First-principles data

rhombohedral AlLaO₃ (space group R3̄c, no. 167), interstitial H, μi = μi(pure element) for every species | DFT-HSE06 (remark: a lower state may be missing; not checked against measurements) | formation energy with Fermi level in mid gap: 1.04 eV | most stable charge with Fermi level in mid gap: 1 e | formation energy with Fermi level at valence band top (charge +1): -1.67 eV
Ge, interstitial Cu, μi = μi(pure element) for every species | r²SCAN with HSE06 band edges (remark: an unsure finite-size correction; a lower state may be missing; not checked against measurements) | formation energy with Fermi level in mid gap: 1.89 eV | most stable charge with Fermi level in mid gap: 1 e
zinc-blende GeSi (space group F-43m), I on Ge's site, with the pure elements as reservoirs | rev-vdW-DF2 with HSE06 band edges (remark: not checked against measurements) | formation energy with Fermi level in mid gap: 3.72 eV | most stable charge with Fermi level in mid gap: 1 e
rhombohedral Sb₂Te₃, Ge incorporated on the Te sublattice, 6c site, 3 antimony neighbours, average distance 3.00 Å, chemical potentials fixed at the pure-element values | rev-vdW-DF2 with HSE06 band edges (remark: an unsure finite-size correction; not checked against measurements) | formation energy with Fermi level in mid gap: 0.62 eV | most stable charge with Fermi level in mid gap: -2 e